Simulation summary

According to PBE0-D3(BJ)/SMD//B3LYP-D4, water-induced Si–Si bond scission in the Si(SiH3)(OH)2-SiH3 cluster model of silicon in aqueous solution (2 additional explicit water molecules, pure water, direct pathway without an adduct) (remark: this method missed its lab check; the change with temperature is unreliable; a lower path may exist) has a per-bond log10 TST rate (rate in s⁻¹) in water alone at T = 80 °C of -2.6 and a per-bond log10 TST rate (rate in s⁻¹) in water alone at T = 160 °C of -1.2.
According to DD-PBE0 on HSE06 geometries, the point defect La_Hf in ordered Hf0.5Zr0.5O2 (Pc) (polar orthorhombic phase, Hf and Zr in alternate (001) planes, charge +2, spin 3/2, about C1 symmetry, nucleus: Zr with 7 O at 2.03 to 2.28 Å, 8.26 Å from the atom with the most spin) (remark: a lower, rearranged state exists; the defect's images may have set the spin's place) has a CQ(⁹¹Zr) of 23.3 MHz and a ∫(ρ↑ − ρ↓) dV over the atom's Voronoi cell of 0.008 electrons.
According to RPBE//rev-vdW-DF2, the reaction SiH4* → SiH3* + H* on Ru/Si-terminated CsCl-type RuSi(110) precovered with 14.4 Si per nm² (cell cross-section 0.97 nm^2) (remark: the surface itself rearranges; it binds differently on the clean surface) has a transition-state destabilization relative to the clean surface, both energies referenced to the gas (positive = less stable) of 1.65 eV.
According to DD-PBE0 on HSE06 geometries, O_i-Ge_La in hexagonal lanthana (P-3m1) (q = 0, S = 1/2, approximately C1 symmetry) (remark: this charge is never the stable one) has a total spin population on the Ge atoms of 0.00 electrons, a total spin population on the La atoms of 0.00 electrons and a total spin population on the O atoms of 1.00 electrons.
At the transition-state theory with Eckart tunneling on ωB97M-V//ωB97X-D3(BJ) level, the gas-phase reaction Ti(N(CH3)2)4 + SiH3NHSiH3 → Ti(N(SiH3)2)(N(CH3)2)3 + HN(CH3)2 (second reactant: a molecular model of an imide bridge; surface modeled: silicon nitride) (remark: not checked against measurements; one step's saddle wasn't found in DFT) shows a log₁₀ of the second-order rate constant (cm³ molecule⁻¹ s⁻¹) in the infinite-pressure limit at 100 °C of -21.7, a log₁₀ of the second-order rate constant (cm³ molecule⁻¹ s⁻¹) in the infinite-pressure limit at 200 °C of -20.5, a log₁₀ of the second-order rate constant (cm³ molecule⁻¹ s⁻¹) in the infinite-pressure limit at 300 °C of -19.7 and a log₁₀ of the second-order rate constant (cm³ molecule⁻¹ s⁻¹) in the infinite-pressure limit at 400 °C of -19.1.
At the r2SCAN+rVV10 level, a 5-atom Co cluster on θ-TaN(0001) with a full layer of NH in the sites of the next N (prior to any reaction with the substrate) (remark: this method missed its lab check; rests on an intact structure that is metastable against reacting with the surface; the program warned about an electronic state; the slab's magnetism may be an artefact; an idealized termination) shows an energy of the heaped or upright form relative to the flat-lying form of -1.05 eV.
At the rev-vdW-DF2 level, H2O adsorbed on Ir(211) already carrying 1.8 CH2CHCH2 adsorbates per square nanometre (cell cross-section 1.09 nm^2) shows a smallest bond length between O of the adsorbate and Ir of the surface of 2.30 Å and a max. O-H bond length (adsorbate) of 0.99 Å.
According to r2SCAN-D4//ωB97X-D3(BJ), the gas-phase ion-pair formation e⁻ + CoFCl(tmeda) → CoFCl⁻ + tmeda⁺ + e⁻ (tmeda: tetramethylethylenediamine) (remark: not checked against measurements) has a thermodynamic threshold (T = 0 K) of 6.53 eV.
At the binary-encounter-Bethe (BEB) theory on G0W0 levels//ωB97X-D3(BJ) level, gaseous VMe4 (name: tetramethylvanadium) (remark: not checked against measurements) shows a maximum total electron-impact ionization cross section of 18.1 Å² and an electron energy E_max at peak ionization cross section of 72 eV.
According to rev-vdW-DF2, the H2* → 2H* step on Rh(211) precovered with methylcyclopentadienyl (MeCp) at 2.2 per nm² (cell cross-section 1.78 nm^2) (remark: this method missed its lab check on clean surfaces' barriers; any barrier to entering the layer is left out; no saddle, as the path falls straight to the products) has an E_max of the proposed path vs. gas-phase reactant of -0.35 eV.
At the r2SCAN with HSE06 band edges + a hydrogenic model with r2SCAN's band mass level, Bi on Sr's site in cubic SrTiO3 (Pm-3m) (remark: spin-orbit coupling matters here, and is left out; the host's gap is unsure) shows a (+/0) thermodynamic transition level above the valence band edge of 3.33 eV and a (+/0) thermodynamic transition level below the conduction band edge of 0.00 eV.
According to r2SCAN ΔSCF on r2SCAN+rVV10 geometries, a surface Hf atom (bonded to 6 O, and to O of the adsorbate; 1.1 Å below the adsorbate-free surface's top heavy atom) beside intact adsorbed Si(OEt)4 on clean monoclinic HfO2(001) surface (adsorbed at an areal density of 0.95/nm²) (remark: its lab check passed, but had no case like this; the surface is metastable, as it has a lower form; partly dissociated, with a bond stretched by over 18%; at best metastable, as a reacted form is lower; less sure for a transition metal in a compound) has a Hf 4f7/2 relative binding energy (substrate line set to zero) of 0.34 eV, a Hf 4f7/2 initial-state shift vs. the substrate line of 0.29 eV and a final-state contribution to the Hf 4f7/2 core-level shift relative to the substrate peak of 0.05 eV.
At the DFT-HSE06 level, copper interstitial near the heterointerface of an amorphous HfO2 film on amorphous In3GaZn2O8 (in a-In3GaZn2O8, 0.5 Å from interface 2, bonded to 4 O + 1 Zn for q = +3 and 2 O + 1 Zn for q = +1) (remark: one site in one model) shows a total spin moment in charge state +1 of 0.00 μB, a shortest bond distance from the Cu atom, to a neighbouring O, charge state +1 of 1.880 Å and an IAO charge of the Cu atom, charge state +1 of 0.71 e.
At the DFT-r2SCAN level, the point defect Ni_Si in c-silicon (remark: may be far off, from a poor partition) shows a QTAIM charge of the Ni atom with the defect in the +1 charge state of -0.52 e.
According to ωB97X-D3(BJ), the gas-phase ligand exchange Al(N(CH3)2)3 + Al(CH3)3 → Al(N(CH3)2)2(CH3) + Al(N(CH3)2)(CH3)2 has an entropy change of the reaction at 298 K and 1 bar of 12.1 J/(mol K).
At the r2SCAN+rVV10 level, SiMe3Cl adsorbed on α-cristobalite SiO2(101) with 4.9 OCH3 per nm² (molecularly adsorbed at 0.61 per nm²) (remark: distant slab atoms move, so it may depend on the cell's size) shows an energy cost of deforming the surface to its adsorbed geometry of 0.08 eV, a deformation energy of the adsorbate of 0.01 eV, an interaction energy of the deformed adsorbate and surface of -0.49 eV and a non-local van der Waals contribution to the adsorption energy of -0.33 eV.
At the r2SCAN with half a core hole level, the O atom (of those within 4 Å) whose 1s level changes most at an O vacancy (charge +2) in amorphous 10:1:1 indium-gallium-zinc oxide (remark: such values missed their lab check; a learned potential made the glass; some sites aren't minima in HSE06; some sites include a lasting rearrangement of the glass) shows a ⟨ΔE_centroid⟩ (O K-edge XAS, same atom with defect minus without, mean over the 8 sites bonded to 3 In and 1 Zn) of -0.37 eV and a centroid shift of the O K-edge X-ray absorption, same atom with versus without the defect, mean over 10 sites bonded to 4 In of -0.14 eV.
According to r2SCAN ΔSCF on r2SCAN+rVV10 geometries, an I atom (bonded to In; accepting 2 H bonds from O; one of 3 alike) of intact adsorbed InI3 on hydroxylated α-Al2O3 (0001) facet with bridge-bonded OH at a surface concentration of 15.3/nm² (adsorbed at an areal density of 0.73/nm²) (remark: its lab check passed, but had no case like this) has an I 3d5/2 binding energy (referenced to the vacuum level of the adsorbate-free surface, calibrated to one measured line) of 623.25 eV.
At the DFT-HSE06 level, a dangling bond on Si bonded to two C and one O, near the interface between SiO2 and the underlying 3C-SiC(001) (0.8 Å into the 3C-SiC from interface 2) (remark: one site in one model; one charge is only metastable; this method failed its lab check) shows a vertical level above valence band of 3C-SiC (charge -1 to 0) of 1.72 eV, an ionic relaxation energy in charge state 0 after a vertical transition from charge state -1 of 1.22 eV and a mass-weighted atomic displacement on charge capture or emission, ΔQ (0/-1) of 4.1 amu^½ Å.
At the DFT-r2SCAN level, Ir migration by the vacancy mechanism in ZrB2 (P6/mmm) (on Zr's site, paired with a vacancy of Zr) (remark: not checked against measurements; activation energies built on it missed their lab check) shows a migration barrier within the (001) plane of 4.65 eV, an upper bound on the barrier to 3D long-range migration, Em of 6.82 eV and an energy of the highest solute–vacancy exchange transition state above the lowest-energy solute–vacancy pair of 2.64 eV.
According to HSE06 on r2SCAN geometries, a Zn atom (bonded to 4 O; 3.23 Å from the defect) at an O vacancy (charge +2; the missing O was bonded to 4 Zn; nearest metals Zn at 2.4 Å, Zn at 2.5 Å, Zn at 2.7 Å, Zn at 2.8 Å and Zn at 3.2 Å) in amorphous gallium zinc oxide with an atomic Ga:Zn ratio of 1:2 (remark: such values missed their lab check; a learned potential made the glass) has a ⁶⁷Zn quadrupole coupling constant (C_Q) of 19.1 MHz.
At the r2SCAN+rVV10 level, the point defect O_i in rhombohedral bismuth(III) selenide (R-3m) shows a d_min(O–Se), q = 0 of 2.13 Å and a d_min(O–Bi), q = -2 of 2.22 Å.
At the B2GP-PLYP-D3(BJ)//ωB97X-D3(BJ) level, gaseous CoCp(thf)⁺ (quartet, cation of: (cyclopentadienyl)(tetrahydrofuran)cobalt) (remark: the doublet is spin-contaminated, so the true gap may differ much) shows a doublet-state electronic energy with respect to the quartet state of 0.72 eV.
According to DFT-HSE06, a dangling-bond center P2O≡In• near the interface between HfO2 and an In-terminated InP(001) substrate (interface 2: InP(001)/HfO2, lower InP face, cation termination, 1.0 Å into InP) (remark: one site in one model; the carrier is trapped on other atoms nearby) has a total spin moment in charge state -1 of 0.00 μB, a shortest bond distance from the In atom, to a neighbouring O, charge state -1 of 2.110 Å and an IAO charge of the In atom, charge state -1 of 0.74 e.
At the LAK on r2SCAN geometries level, an H on metal at interstitial H (charge -1) in amorphous In-Ga-Zn oxide (In:Ga:Zn = 3:1:1) (remark: such values missed their lab check, which had only other elements; a learned potential made the glass; some sites aren't minima in HSE06; some sites include a lasting rearrangement of the glass; most sites probably have a lower form) shows a size of the quadrupole coupling C_Q of ²H, mean over the 8 sites where it's bonded to 1 In and 1 Zn of 0.060 MHz.
According to harmonic transition-state theory on optB88-vdW//rev-vdW-DF2, the elementary step *Al(N(CH3)2)3Cl → *Al(N(CH3)2)3 + *Cl over the Al-terminated NiAl (100) facet (remark: the same calculation in rev-vdW-DF2 missed its lab check on barriers; DFT didn't follow the whole path) has a log10 k_fwd (s⁻¹) at 200 °C of 7.6, a log10 k_fwd (s⁻¹) at 300 °C of 8.6, a log10 k_fwd (s⁻¹) at 400 °C of 9.3 and a log10 kb (s⁻¹ per site, unit coverages) at 300 °C of 4.3.
At the r2SCAN+rVV10 level, a surface Pt atom (bonded to 9 Pt, and to Al of the adsorbate; 0.1 Å above the adsorbate-free surface's top heavy atom; one of 2 alike) beside the adsorbed product of the step AlMe2(OiPr) → AlMe(OiPr)* + Me* on clean Pt(111) surface (adsorbed at an areal density of 0.94/nm²) (remark: the program warned about the relaxation's electronic state; the product may have lower forms) shows a smallest bonded Pt–Pt distance of 2.75 Å, a longest Pt-Pt bond distance of 2.84 Å and a surface–adsorbate Pt–Al bond length of 2.47 Å.
At the HSE06 on r2SCAN geometries level, an In atom (with a share of the trapped electrons; neighbours O at 2.09, 2.27, 2.30, 2.46 and 2.50 Å; nearest metal In at 2.85 Å; 2.3 Å from the defect) at an O vacancy (charge 0; the missing O was bonded to 3 In and 1 Ga; nearest metals In at 1.7 Å, In at 2.3 Å, Ga at 2.5 Å, Ga at 2.8 Å and In at 2.8 Å) in amorphous 2:3:1 indium-gallium-zinc oxide (remark: such values missed their lab check, which had only other elements; a learned potential made the glass) shows a C_Q (e²qQ/h) of ¹¹⁵In of -250 MHz and an electric-field-gradient (EFG) asymmetry η of 0.74.
At the RPBE level, nitrogen adatom on a clean ruthenium (10-10) surface (areal density of adsorbates: 1.09 nm⁻²) shows a shortest N_ads–Ru_surf bond distance of 1.92 Å.
According to rev-vdW-DF2, adsorbed CoH(PF3)4 on CoSi(100) (mixed Co/Si termination, CH3 precoverage 5.1 nm⁻²) (cell cross-section 1.56 nm^2) (remark: it may split as it lands) has an adsorbate net charge from Bader charge analysis of -0.05 e, a work-function difference between the surface with and without the adsorbate of 0.04 eV and a harmonic ν_max of the adsorbate of 2001 cm^-1.
At the ωB97X-D3(BJ) level, the transition state of the gas-phase silylation Zr(N(CH3)2)4 + SiH4 → Zr(N(CH3)2)3(SiH3) + HN(CH3)2 (singlet path) shows a Zr-N distance (breaking bond) of 2.20 Å, a Mayer bond order of the breaking Zr–N bond of 0.50, a H-Si distance (breaking bond) of 1.85 Å, a Mayer bond order of the breaking H–Si bond of 0.53, a length of the forming Zr–Si bond of 3.04 Å and a Mayer bond order between the bond-forming Zr and Si atoms of 0.40.
At the HSE06 + transition-state theory with a kT/h prefactor level, a regular Si-Si bond near the SiO2/Si0.75Ge0.25(001) interface with Si0.75Ge0.25 strained to Si (1.6 Å into the Si0.75Ge0.25 from interface 1, total charge 0, reaction: Si-Si + H2S → Si-SH + H-Si) (remark: one path at one site in one model; an end point may not be fully relaxed; more than one step, with one saddle converged; the products have a lower arrangement; not checked against measurements) shows a decadic logarithm of the ZPVE-corrected rate constant of the reverse reaction in s⁻¹ at 125 °C of -0.5 and a decadic logarithm of the ZPVE-corrected rate constant of the reverse reaction in s⁻¹ at 400 °C of 5.2.